First-principles data

Crystal & System & Functional & Remark & Activation energy from the adsorbed state [eV] & Transition state energy with respect to the separated reactants [eV] & Barrier for the reverse step, starting from the adsorbed products [eV] \\
\hline
amorphous SiO$_{2}$ with an OH coverage of 4.1 nm⁻² & etch step (*O)SiF3 + H2O(g) → *OH + SiF3(OH)(g) (H2O breaking the last Si-O back bond; once the site has reacted with 2 HF), initial bond lengths at one Si site: Si–F 1.57, 1.57, 1.57 Å, Si–O 1.59 Å, cell area 1.45 nm² & rev-vdW-DF2//r2SCAN+rVV10 & r2SCAN+rVV10 missed its lab check on barriers; one patch of a glass that a learned potential made; one site of one small amorphous model; the surface is metastable, as it has a lower form & 1.44 & 0.63 & 1.02 \\